Compound & Case & experimental value & Functional & Remark & Mean electronic relative permittivity \\
\hline
wurtzite gallium phosphide & -1.6% uniaxial strain along [0001] & unstrained GaP (F-43m): electronic permittivity 9.036 (300 K) & GGA-PBEsol & doubtful & 10.32 \\